DFT results

r²SCAN gives Ca2Pt8P in Amm2 a mean atomic volume of 18.0 A^3/atom.

r²SCAN gives KBa3Sr4Ir4Ta4O24 in P-43m, #215 a theoretical VBM–CBM gap of 0.00 eV.

a learned potential, on a structure that the potential relaxed and DFT didn't gives ScHf16Ni31Al16 in I-43m, #217 a V_MLIP (MLIP-relaxed geometry, not DFT-relaxed) of 14.06 A^3/atom, a formation energy from a machine-learning potential on its own relaxed structure without DFT relaxation of -0.599 eV atom⁻¹ and a ΔE_MLIP vs. competing phases (MLIP-relaxed, not DFT-relaxed) of 49 meV atom⁻¹.

r²SCAN predicts that Na6MgCd3Sb2O12 in P2, #3 has a density of 5.31 g/cm³, an energy above the convex hull of competing phases of 11 meV atom⁻¹ and an E_coh of 3.91 eV atom⁻¹.